Simulation summary

When a surface Mo atom (bonded to 2 O and 10 Mo, and to C of the adsorbate; 1.1 Å below the adsorbate-free surface's top heavy atom) beside intact adsorbed RuCpEt(CO)2 on (110) surface of molybdenum with a 2×1 superstructure of oxygen in threefold hollows at half-monolayer coverage (at a coverage of 0.89/nm²) is calculated with r2SCAN+rVV10, the d(Mo–O) is 2.06 angstrom, the smallest bond length d(Mo–Mo) is 2.58 angstrom, the longest Mo–Mo bond length is 3.27 angstrom and the surface–adsorbate Mo–C bond length is 2.52 angstrom.